Calculated properties

Q: What does HSE06 give for a (010) slab of Ta3W2C5 (tantalum tungsten carbide) (space group Immm, orthorhombic) (thickness t = 8.8 Å) (remark: doubtful)?
A: The work function Φ is 3.82 eV.

Task: estimate the LDA result for PbO2 (space group Pnma).
Answer: density of states within about 0.4 eV of the Fermi energy 0.555 states/eV per atom

Q: What does DD-PBE0 give for a Mo dopant on a Pb site in rock-salt lead telluride (space group Fm-3m, cubic) (1 of 16 replaced) (remark: doubtful: the k-mesh, or the interpolation on it, may be too coarse)?
A: The total spin moment ms of the cell is 4 μB and the largest single-site spin moment (m_max) is 2.455 μB.

Q: What does HISS give for a (010) slab of RuAsSe (space group P2_1/c, monoclinic) (thickness t = 9.1 Å)?
A: The VBM depth below vacuum is 4.88 eV.

Task: estimate the LDA result for a (110) slab of Sc2SbTe (space group P4/mmm, tetragonal) (thickness t = 11.6 Å).
Answer: density of states within about 0.2 eV of the Fermi energy 0.581 states/eV per atom

Task: estimate the PBEsol result for Zr substituting for Y in YCo2Ga2 (space group Cmme) (1 in 6).
Answer: substitutional energy 0.60 eV

Task: estimate the r²SCAN result for neutral H in an interstitial position in Al4Hf2ZrC6 (aluminum hafnium zirconium carbide) (space group R-3m, rhombohedral) (52-atom simulation cell).
Answer: maximum change in position of a host atom 0.141 Å

Task: estimate the HSE06 result for InAl4As4Sb (space group Cm).
Answer: CBM effective mass 0.11 m_0